Calculated properties

Calculations on the cesium nickel chromium sulfide Cs$_2$NiCrS$_4$ (Fddd) with r²SCAN+rVV10 yield a d$_{NN}$(Cr–S) of 2.13 angstrom, a d$_{NN}$(Ni–S) of 2.20 angstrom and a d$_{NN}$(Cs–S) of 3.46 angstrom. Calculations on rhombohedral K4La3UTe8 (R-3m) with r²SCAN+rVV10 yield a d$_{NN}$(U–Te) of 3.20 angstrom, a d$_{NN}$(La–Te) of 3.23 angstrom and a d$_{NN}$(K–Te) of 3.51 angstrom.